Compound; Space group; System; Method; Remark; Result
PH₃ on hydroxylated MgO(111) with a bridging-OH density of 13.1 per nm²; -; molecular adsorbate, areal density 1.09 nm⁻²; RPBE-D3//r²SCAN+rVV10; not checked against measurements; adsorption energy, negative when adsorption is favourable -0.24 eV
reaction Ni(EtCp)2* → Ni(cyclo[C(CHCH3)CHCHCHCH])(EtCp)* + H* on Al/Ni-terminated NiAl(110) precovered with 4.9 C2H5 per nm²; -; surface cell area 1.64 nm²; harmonic transition-state theory on RPBE//rev-vdW-DF2; "may be too fast, as any rise to the separated fragments isn't counted; the reactant is unbound in this method, so this means little"; "log10 kf(200 °C) in s⁻¹ 1.1; log10 kf(300 °C) in s⁻¹ 3.2; log10 kf(400 °C) in s⁻¹ 4.7"
free-standing (001) slab of monoclinic (P21/c) HfO₂ with 6 cation layers; -; 2 × 1 lateral supercell, no passivation, Nb_Hf ×1 and N_O ×1 per 53 Å² cell, dopants in the mid-slab layers; r²SCAN on r²SCAN+rVV10 geometries; not checked against measurements; "E_sol(Nb), monoclinic NbON consumed, monoclinic HfO₂ released 0.550 eV per Nb; magnitude of the dopant-induced change in the vacuum potential step across the slab 0.14 eV"
4H-SiC; P6₃mc; Au incorporated on the Si sublattice, 4H polytype, charge -2, spin 1/2, on the hexagonal site of Si, about Cs symmetry, nucleus: C with 3 Si at 1.81 to 1.84 Å and 1 Au at 2.14 Å, 2.14 Å from the atom with the most spin, mean of 2 alike; DD-PBE0 on HSE06 geometries; -; "carbon-13 contact hyperfine coupling 24.9 MHz; dipolar ¹³C hyperfine coupling constant T (A∥ = a_iso + 2T) 22.0 MHz; atomic spin population (Voronoi partitioning) 0.224 electrons"
reaction of the OH⁻ anion with Si(OSiH₃)(OH)₂–OSiH₃ (model compound for SiO₂) that cleaves the Si–O linkage in water; -; explicit solvation by 2 further H2O, 1 mol dm⁻³ etchant, by an associative mechanism; r²SCAN-D4/SMD//B3LYP-D4; "this method missed its lab check; the change with temperature is unreliable"; log10 of the reaction rate per bond in 1/s from the Eyring equation at 80 °C with 1 M etchant 4.6
gas-phase dissociation LaH(OEt)2⁺ (rearranged) → LaH(OEt) + OEt⁺ (rearranged); -; -; ωB97M-V//ωB97X-D3(BJ); not checked against measurements; 0 K dissociation energy 4.24 eV
Cl diffusion along the coincidence interface of Mo(110) with Si-terminated 3C-SiC(111); -; 6:5 heterointerface supercell, azimuthal angle 19.5°, misfit strain of 2.3% and 0.2% accommodated in SiC; r2SCAN; "this method missed its lab check; an idealized interface; may depend on the cell's width"; migration energy of the substitutional chlorine–molybdenum vacancy complex along [1-12] 3.21 eV
amorphous In-Ga-O with In:Ga = 1:1; -; "Ga atom (bonded to 4 O; 2.35 Å from the defect) at an O vacancy (charge +2; the missing O was bonded to 1 In and 2 Ga; nearest metals Ga at 2.1 Å, In at 2.3 Å, Ga at 2.4 Å, Ga at 3.0 Å and In at 3.5 Å)"; r2SCAN; "not checked against measurements; a learned potential made the glass; without the cell's charged background, about 0.2 eV higher per unit of positive charge; with the core hole its sign may differ"; "initial-state ΔBE(Ga 1s) vs. the Ga mean in the defect-free film 0.20 eV; Ga 1s BE shift (initial state only, same atom, defective minus pristine) 0.30 eV"
atomic I adsorbed on Si-terminated IrSi(011) (axes b < a < c) precovered with 5.1 F per nm²; -; 1.57 nm² cell; rev-vdW-DF2; this method missed its lab check on clean surfaces; "surface binding energy of the adsorbate, Eb (negative if bound) -2.48 eV; ΔΔE_ads vs. clean surface (positive = weaker binding) 0.08 eV"
Si2N2O; Cmc21; Al on Si's site next to O on N's site, charge +1, spin 1/2, about C1 symmetry, nucleus: O with 2 Si at 1.61 to 1.64 Å, 2.72 Å from the atom with the most spin; r²SCAN on HSE06 geometries; -; "e²qQ/h for ¹⁷O -5.04 MHz; atomic spin population (Voronoi partitioning) 0.032 electrons"
amorphous Ga2O3; -; "O atom (bonded to 3 Ga; 3.96 Å from the defect) at interstitial H (charge +1; as a hydroxyl; nearest metals Ga at 2.4 Å, Ga at 2.4 Å, Ga at 2.5 Å, Ga at 2.5 Å and Ga at 2.6 Å)"; r2SCAN; "not checked against measurements; a learned potential made the glass; without the cell's charged background, about 0.2 eV higher per unit of positive charge; with the core hole its sign may differ"; "initial-state ΔBE(O 1s) vs. the O mean in the defect-free film 0.21 eV; O 1s BE shift (initial state only, same atom, defective minus pristine) 0.16 eV"
4H-SiC (P63mc) at a substitutional Sb doping level of 3.8×10²⁰/cm³ (0.781% of C lattice sites); -; neutral impurity under periodic boundary conditions, hexagonal-layer site surrounded by 4 Si, site-symmetry group 3m, cell held at the undoped r2SCAN lattice, without spin-orbit coupling; r2SCAN; "the same calculation in HSE06 missed its lab check; another form is close in energy, and other methods may prefer it"; "calculated carrier-induced bandgap shift at matched electron density (undoped host, uniform neutralising background) -0.003 eV; m*_opt (undoped host + jellium, same electron concentration) 0.407 m_e; unscreened plasma energy ħω_p of the undoped host at the same electron density in jellium 1.13 eV"
SiH3(NiPr2) adsorbed on aminated monoclinic HfO2(001), with 3.8 bridging NH2 and 3.8 bridging OH per nm²; -; coverage 0.95 per nm², intact; HSE06-D3//r²SCAN+rVV10; "not checked against measurements; the surface is metastable, as it has a lower form"; adsorption energy, negative when adsorption is favourable -0.88 eV
individual Cr atom on an uncovered GaN(10-10) substrate; -; -; HSE06//r²SCAN+rVV10; "the same calculation in r2SCAN+rVV10 missed its lab check on barriers; the adatom is metastable, as it's lower once it enters or rearranges the surface; assumes that the spin changes freely along the path"; "surface migration energy by the hopping mechanism, easiest direction 0.497 eV; activation energy for surface diffusion by hopping, second-lowest-barrier direction 1.221 eV"
surface reaction SiBrI* → SiBr* + I* over ZrSi₂(021), Si-terminated, axes c < a < b; -; -; harmonic transition-state theory on r²SCAN+rVV10//rev-vdW-DF2; the same calculation in rev-vdW-DF2 missed its lab check on barriers; "log10 kf(200 °C) in s⁻¹ 10.5; log10 kf(300 °C) in s⁻¹ 10.9; log10 kf(400 °C) in s⁻¹ 11.1; log10 of the reverse reaction rate per site in s⁻¹ at unit coverages and 300 °C 1.2"
α-cristobalite SiO2(101) with 2.4 OSiMe3 and 2.4 OH per nm²; -; Si atom (bonded to 2 H, and to O of the surface) of intact adsorbed SiH2, coverage 0.61 per nm²; r²SCAN ΔSCF on r²SCAN+rVV10 geometries; "not checked against measurements; one of several forms of this termination; at best metastable, as a reacted form is lower"; "Si 2p3/2 CLS relative to Si coordinated to 2 H in an isolated SiH₂ molecule -3.22 eV; initial-state part of BE(Si 2p3/2) − BE(2p3/2 of Si bonded to 2 H in SiH₂ gas) -1.48 eV; screening term in ΔEB(Si 2p3/2) relative to Si bound to 2 H in SiH₂(g) -1.74 eV"
BPSG oxide with atomic ratios B/Si = 3/14 and P/Si = 2/14 (simulation cell Si₂₈B₆P₄O₇₅); -; reaction Si-O + H2S → Si-SH + H-O of one molecule with one Si-O bond, single 1.62 Å bond picked for low TS energy, attacked Si 4-fold coordinated by O, leaving O 2-fold coordinated by Si, bond angle at that O 144°; r²SCAN+rVV10; the glass is a bond-switching model; "ZPE correction to the energy of the unreacted molecule next to the bond (relative to the free gas and bare glass) 0.06 eV; transition-state ΔZPE with respect to the free molecule and the bare glass -0.01 eV; reaction-energy zero-point correction ΔZPE (free gas and pristine glass as reference) 0.13 eV"
reaction Ir(hfac)(CO)2* → Ir(hfac)(CO)* + CO* on Ir(100); -; hfac: hexafluoroacetylacetonate; harmonic transition-state theory on optB88-vdW//rev-vdW-DF2; "the same calculation in rev-vdW-DF2 missed its lab check on barriers; the barrier may be too low, as DFT didn't follow the whole path; it probably has a faster way to split"; "log10 kf(200 °C) in s⁻¹ 11.4; log10 kf(300 °C) in s⁻¹ 11.7; log10 kf(400 °C) in s⁻¹ 11.8; log10 of the reaction probability per incident gas molecule at 300 °C 0.0"
an O vacancy holding one H in amorphous In-Ga-Sn-Zn oxide (In:Ga:Sn:Zn = 2:1:1:2); -; charge -1, with H bonded to In at 1.74 Å, In at 2.35 Å, and 2.62 Å from the nearest O; r2SCAN; "a learned potential made the glass; this method's wavenumbers just missed their lab check"; "highest hydrogen mode frequency, harmonic 1717 cm-1; Bader charge on H -0.40 e"
Rh; Fm-3m; cleavage through a sheet of Fe on Rh sites in the (111) plane, 4.0 Fe per nm² or 1 per 4 primitive cells of the plane, neutral cell, cut between atomic planes 2.19 Å apart, with Fe on the relaxed surface after cleaving; r2SCAN; r2SCAN probably overstates the clean faces' magnetism; "Bader charge on Fe 0.71 e; shortest Fe-Rh interatomic distance 2.629 angstrom; signed perpendicular distance Δz of Fe above the outermost atom of the host -0.02 angstrom; local magnetic moment on Fe 3.44 μ_B"
bilayer of GaSe-type Ga2SSe (Se-Ga-Ga-S from the bottom) on ZrS2 in AbC AbbA stacking; -; sites labeled bottom to top, uppercase for anions and lowercase for cations, strained to the same lattice parameter; rev-vdW-DF2; not checked against measurements; calculated energy band gap 0.6 eV
reaction HfH(cyclo[CCHCHCHCH])Cp(NH)* → HfH(cyclo[CCHCHCHCH])(NH)* + (Cp)* on Hf/N-terminated HfN(100); -; -; optB88-vdW//rev-vdW-DF2; this method puts whole depositions too far uphill; energy change of the surface reaction, each species adsorbed on its own 0.10 eV
amorphous phase of In-Ga-Zn-O with 1:4:1 cation stoichiometry; -; "O atom (neighbours Ga at 1.85 Å (which has 4 O), Ga at 1.90 Å (5 O), In at 2.12 Å (6 O); 3.77 Å from the defect) at an O vacancy (charge +2; the missing O was bonded to 2 Ga and 1 Zn; nearest metals Zn at 2.0 Å, Ga at 2.4 Å, Ga at 3.0 Å, Zn at 3.5 Å and In at 3.6 Å)"; LAK with a full core hole on r²SCAN geometries; "such values missed their lab check; a learned potential made the glass"; "chemical shift of the O K absorption edge onset vs. the same atom with the defect absent -0.71 eV; change in oxygen K-edge X-ray absorption centroid energy from that of the same atom without the defect 0.99 eV"
α-Al2O3; R-3c; C on Al's site next to Si on Al's site, charge +1, spin 1/2, about C3 symmetry, nucleus: Al with 6 O at 1.84 to 1.97 Å, 2.84 Å from the atom with the most spin, mean of 3 alike; r²SCAN on HSE06 geometries; the isotropic part lacks core polarization; "a_iso(²⁷Al) 2.61 MHz; ²⁷Al anisotropic hyperfine constant b (A∥ = a + 2b) 0.96 MHz"
cyclo[C(C(CH₂)(CH₃))CHCHC(CH₃)(O)CHCH]_ad + O_ad → cyclo[C(C(CH)(CH₃))CHCHC(CH₃)(O)CHCH]_ad + OH_ad on the (10-11) surface of Ru; -; -; optB88-vdW//rev-vdW-DF2; not checked against measurements; energy change of the surface reaction, each species adsorbed on its own 0.49 eV
germanium (001) (clean, 2x1 reconstruction); -; band of the scissor of BH2 bonded to two Ge (one mode per cell) at the reacting site after the step BH3(g) → BH2* + H* (at the two atoms of one dimer (bare Ge and bare Ge)), cell area 2.6 nm²; rev-vdW-DF2; "not checked against measurements; other bonds also changed, which the equation doesn't show; the product may have lower forms"; integrated IR absorption intensity per cell, polarised along the surface normal 8.4 km/mol
amorphous In-Ga-O with In:Ga = 1:2; -; "O atom (bonded to 2 In and 2 Ga; 2.74 Å from the defect) at an O vacancy with one H 3.4 Å away (charge +1; as H on metal; the missing O was bonded to 1 In and 3 Ga; the metals nearest to the vacant site are Ga at 1.8 Å, Ga at 2.0 Å, Ga at 2.2 Å, In at 2.7 Å and Ga at 3.3 Å)"; LAK on r²SCAN geometries; "such values missed their lab check; a learned potential made the glass"; oxygen-17 quadrupolar coupling C_Q -2.01 MHz
HfZrO4; Pc; Sr on Hf's site, polar orthorhombic phase, Hf and Zr in alternate (001) planes, charge -1, spin 1/2, about C1 symmetry, nucleus: O with 1 Hf at 2.08 Å, 1 O at 2.08 Å, 1 Zr at 2.10 Å and 1 Sr at 2.34 Å, with the most spin; HSE06; this charge is never the stable one; site-projected net spin of p character (PAW sphere) 0.512 electrons
β-Si₃N₄(0001) with surface densities of 6.0 nm⁻² for NH₂ and 6.0 nm⁻² for NH; -; band of the antisymmetric Si-N stretch of NH bonded to two Si (2 modes per cell) at the reacting site after the step N-H* + HfI4 → N-HfI3* + HI, cell area 1.5 nm²; rev-vdW-DF2; "such values missed their lab check in r2SCAN+rVV10; the product may have lower forms"; intensity-weighted average harmonic wavenumber 932 cm-1
hydroxylated anatase TiO2(001), with 4.7 terminal OH per nm²; -; "Si atom (in C4H12NSi; bonded to 2 H and N, and to O of the surface) of the adsorbed product of the step O-H* + SiH2(NEt2)2 → O-SiH2(NEt2)* + HNEt2, coverage 0.78 per nm²"; r²SCAN+rVV10; "the real surface's full reconstruction is left out; the product may have lower forms"; "silicon–hydrogen bond length 1.48 angstrom; silicon–nitrogen bond length 1.69 angstrom; adsorbate–surface Si–O bond length 1.68 angstrom; z coordinate relative to the highest non-hydrogen atom of the slab without adsorbate 1.7 angstrom"
fluorine-doped Zn₂SnO₄ (P₄₁₂₂) (F on 1.56% of O sites, 7.7 × 10²⁰ F atoms per cm³); -; supercell with periodic neutral dopants, first shell 3 Zn and 1 Sn, lattice vectors of the undoped host (r2SCAN), local symmetry 1, scalar-relativistic (no SOC); r2SCAN; "the same calculation in HSE06 missed its lab check; another form is close in energy, and other methods may prefer it"; "calculated carrier-induced bandgap shift at matched electron density (undoped host, uniform neutralising background) -0.010 eV; optical band gap widening (undoped host, same electron concentration, jellium background) 0.955 eV; m*_opt (undoped host + jellium, same electron concentration) 0.398 m_e; unscreened plasma energy ħω_p of the undoped host at the same electron density in jellium 1.63 eV"
amorphous In-Zn oxide (In:Zn = 1:1); -; O atom (bonded to 4 In at 2.09 to 2.31 Å), defect-free, quenched sample 5; r2SCAN; "such values missed their lab check; a learned potential made the glass"; "oxygen-17 quadrupolar coupling C_Q -3.38 MHz; asymmetry parameter η of the electric field gradient tensor 0.86"